{"compound": "Ta6MoOs", "space_group": "I4/mmm", "method": "r²SCAN", "volume per atom [Å3/atom]": 17.1}